According to r²SCAN, SiO$_{2}$ in No. 152 (α-quartz phase, (11-20) biaxial tension with equal in-plane strains, zero out-of-plane normal stress) (remark: past the peak, where the crystal may have given way; past the first instability in r2SCAN) has a strain normal to the plane (at 27% biaxial strain) of -19.2 %. According to r²SCAN+rVV10, the reaction MoOF4 → MoF4* + O* at a full inhibitor layer of butanethiol (bound by BuSH → C4H9* + S* + ½ H2; 2.7 per nm²), less one molecule per cell, on pristine W(110) (slab cell with a surface area of 1.48 nm²) has a reacting Mo-O distance at the transition state of 2.60 Å, a reacting Mo-W distance at the transition state of 2.81 Å and a reacting O-W distance at the transition state of 2.06 Å. According to r²SCAN+rVV10, the band of the Ga-F stretch of F bonded to Ga (6 modes per cell) on GaN(10-10), with one F on each top Ga and one H on each top N (A$_{cell}$ = 1.0 nm²) has a mean length of the stretching bonds of 1.778 Å and a Cartesian force constant between the bond's two atoms (along the bond) of 20.5 eV/Å². At the DFT-LDA level, GaN in the flat-layer P6_3/mmc-type hexagonal structure (planarity imposed), with Ca on 4.17% and Hf on 4.17% of cation sites (fully relaxed, single Ga$_{44}$Ca$_{2}$Hf$_{2}$N$_{48}$ SQS) (remark: not checked against measurements) shows an energy relative to the wurtzite phase of 403.5 meV per formula unit. According to a collision-limit estimate on r²SCAN-D4//PBE0-D3(BJ), the gas-phase reaction GaMe2(OtBu) → GaMe2 + OtBu (remark: not checked against measurements) has a log10 of an upper bound on the high-pressure rate constant in s⁻¹ (200 °C) of -22.6, a log10 of an upper bound on the high-pressure rate constant in s⁻¹ (300 °C) of -15.3 and a log10 of an upper bound on the high-pressure rate constant in s⁻¹ (400 °C) of -10.1. According to r²SCAN-D4//ωB97X-D3(BJ), the reactant complex of the gas-phase reaction MoOF4 + Si(OH)2(OSiH3)2 → Mo(OSi(OH)(OSiH3)2)(OH)F4 (singlet; second reactant: a molecular model of a geminal silanol; surface modeled: silica) (remark: not checked against measurements) has an enthalpy at 298 K relative to the separated reactants of -36.7 kJ/mol. According to r²SCAN-D4//ωB97X-D3(BJ), the gas-phase ion-pair formation e⁻ + tBu-amd → (CH3)2CNC(CH3)NC(CH3)3⁺ + CH3⁻ + e⁻ (parent molecule: the neutral radical of the N,N'-di-tert-butylacetamidinato ligand) (remark: not checked against measurements) has a thermochemical threshold energy at 0 K of 8.10 eV. According to r²SCAN, β-Ga2O3 (C2/m) with H on 2.78% of the O sites (1.6×10²¹ cm⁻³) (periodic array of neutral dopants, site beside 3 Ga (1 of them tetrahedral), at the undoped r2SCAN lattice, site symmetry m) (remark: the same calculation in HSE06 missed its lab check; another form is close in energy, and other methods may prefer it) has a change from spin-orbit coupling in the optical effective mass (undoped host with as many electrons in rigid bands) of 0.0 %. According to GGA-PBEsol, an SnS-type monolayer of SnS at the transition state of uniform polarization reversal (doped by two symmetric gates, carriers at 300 K, atoms held fixed) (remark: not checked against measurements) has an electronic free energy relative to its polar form with 10×10¹³ holes per cm² of -1.83 meV per 4-atom cell, an electronic free energy relative to its polar form with 3×10¹³ holes per cm² of 0.17 meV per 4-atom cell, an electronic free energy relative to its polar form with 1×10¹³ holes per cm² of 1.29 meV per 4-atom cell, an electronic free energy relative to its polar form with no carriers of 1.98 meV per 4-atom cell, an electronic free energy relative to its polar form with 1×10¹³ electrons per cm² of 1.35 meV per 4-atom cell and an electronic free energy relative to its polar form with 3×10¹³ electrons per cm² of 1.59 meV per 4-atom cell. At the HSE06 on r²SCAN geometries level, an extra Mo atom in amorphous SiBCN with 8% H (mean over cells' lowest sites) (remark: not checked against measurements; the glass is a bond-switching model; the guest binds to a flaw of the glass in some cells) shows a transition level above valence band (+1/0) of 1.25 eV. At the r²SCAN-D4//PBE0-D3(BJ) level, the gas-phase reaction WO2(OiPr)2 → WO2H(OiPr) + Me2CO (remark: not checked against measurements; the saddle lies below the separated products) shows an activation enthalpy at 298 K (one step) of 173.8 kJ/mol. At the r²SCAN+rVV10 level, Zn/Ti co-doped zinc-blende Al$_{0.67}$Sc$_{0.33}$N (4.17% Zn and 4.17% Ti, as fractions of cation sites) (fully relaxed, single Al$_{28}$Sc$_{16}$Ti$_{2}$Zn$_{2}$N$_{48}$ SQS) shows a mean Bader charge of Al of 2.48 e, a mean Bader charge of Sc of 1.86 e, a mean Bader charge of Zn of 1.05 e, a mean Bader charge of Ti of 2.02 e and a mean Bader charge of N of -2.20 e.